Computed values

Task: estimate the r2SCAN+rVV10 result for the (11-23) facet of Co<sub>2</sub>SbSe (P-6m2).
Answer: γ<sub>surf</sub> 1.04 J m-2

Task: estimate the r²SCAN result for the (11-20) facet of Cu<sub>8</sub>AlSi<sub>2</sub> (P-3m1) (remark: perhaps lowered by a distortion).
Answer: γ<sub>surf</sub> 1.32 J m-2

Task: estimate the r²SCAN result for the (111) facet of Mn<sub>3</sub>Co<sub>20</sub>B<sub>6</sub> (Fm-3m).
Answer: γ<sub>surf</sub> 2.37 J m-2

Q: What does r²SCAN give for the (0001) facet of Ti<sub>3</sub>TaC<sub>2</sub> (R-3m)?
A: The γ<sub>surf</sub> is 2.05 J m-2.